Calculated properties

crystal  system  theory  remark  result
amorphous indium gallium zinc oxide with an atomic ratio of In:Ga:Zn = 5:1:6  Zn atom (bonded to 5 O; to 6 O without the defect; 3.53 Å from the defect) at an O vacancy (charge +2; the missing O was bonded to 1 In, 1 Ga and 2 Zn; nearest metals Zn at 1.9 Å, Zn at 2.2 Å, Ga at 2.4 Å, In at 2.6 Å and Zn at 3.1 Å)  r2SCAN  not checked against measurements; a learned potential made the glass; without the cell's charged background, about 0.2 eV higher per unit of positive charge; with the core hole its sign may differ  initial-state Zn 1s core-level shift (CLS) from the mean Zn binding energy in the defect-free film 0.04 eV; initial-state Zn 1s core-level binding energy shift relative to the same atom in the defect-free structure -0.27 eV
gas-phase reaction between SiCl4 and GeH2 yielding the insertion product GeH2ClSiCl3  -  transition-state theory with Eckart tunneling on CCSD(T)//ωB97X-D3(BJ)  the same calculation in ωB97M-V missed its lab check on rates; may be far slower at low pressure; its basis overbinds saddles with such heavy atoms, so the barrier is probably too low  log₁₀ of the rate coefficient in cm³ molecule⁻¹ s⁻¹ at 100 °C in the high-pressure limit -16.1; log₁₀ of the rate coefficient in cm³ molecule⁻¹ s⁻¹ at 200 °C in the high-pressure limit -15.5; log₁₀ of the rate coefficient in cm³ molecule⁻¹ s⁻¹ at 300 °C in the high-pressure limit -15.1; log₁₀ of the rate coefficient in cm³ molecule⁻¹ s⁻¹ at 400 °C in the high-pressure limit -14.8
a single Au adatom at an A step (with a square microfacet) of Rh(111)  -  transition-state theory on PBEsol  the same calculation in r2SCAN+rVV10 missed its lab check on barriers  terrace hopping rate per path at 25 °C 5.9e+09 s⁻¹; terrace hopping rate per path at 100 °C 1.7e+10 s⁻¹; terrace hopping rate per path at 250 °C 5.7e+10 s⁻¹
Si(100)-(2×1):H,OH (one of each per dimer, OH at the same end of every dimer in a row)  gain peak (mostly the Si-H stretch of SiH bonded to three Si) in the infrared difference spectrum (after less before, reacting groups only, field normal to the surface, 20 cm-1 line width) of the step O-H* + O-HfCl3* → (O)2HfCl2* + HCl (earlier: HfCl4 binds at O-H and loses Cl as HCl), cell covering 1.2 square nanometres  r²SCAN+rVV10  not checked against measurements; the product may have lower forms  IR intensity gain per cell, expressed as a single line of equal peak height 12 km/mol